First-principles data

fourfold vacancy beside Ti in HfO2 at Δμ(O) = −4 eV by VASP (HSE06 single points, Freysoldt) => relaxation energy of the first electron 1.20 eV, optical depth of the first electron 3.54 eV